Within r2SCAN+rVV10, Ra2NCl [No. 166] is found to have a formation energy of -1.47 eV/atom.

Sr11Al4Sn3 [Fm-3m] was studied in r2SCAN, where its formation energy equals -0.48 eV/atom.

C24H22N8O8Zn [No. 2] was studied in r2SCAN+rVV10, where its formation energy equals -0.21 eV/atom.

Within r2SCAN, BaAgIn2Pb [I4mm] is found to have a formation energy of -0.46 eV/atom.

Within r2SCAN, Sc2Ru3Al [Cmmm] is found to have a formation energy of -0.59 eV/atom.

intermetallic La2HfFe9 [No. 166] was studied in r2SCAN, where its formation energy equals 0.13 eV/atom.

BaIrGe2 [Cmcm] was studied in r2SCAN, where its formation energy equals -0.61 eV/atom.

Y3Ga3V2O12 [C2/c] was studied in r2SCAN+U, where its formation energy equals -3.00 eV/atom.

Within r2SCAN, Ti4C2AsP [P-6m2] is found to have a formation energy of -1.07 eV/atom.

intermetallic YbPtAl [No. 62] was studied in r2SCAN, where its formation energy equals -1.16 eV/atom.

Within r2SCAN, Sr6La2Al5Ta3O24 [No. 166] is found to have a formation energy of -3.42 eV/atom.

Within r2SCAN, LaPdAuSn2 [P21/m] is found to have a formation energy of -0.76 eV/atom.

RbNa2Cu3As2 [R-3m] was studied in r2SCAN, where its formation energy equals -0.40 eV/atom.

YFe2GeC [No. 63] was studied in r2SCAN, where its formation energy equals -0.38 eV/atom.

the sodium nickel gallium oxide Na3Ni2GaO6 [No. 12] was studied in r2SCAN+U, where its formation energy equals -1.61 eV/atom.

Within r2SCAN, Li3BrCl2 [No. 43] is found to have a formation energy of -1.95 eV/atom.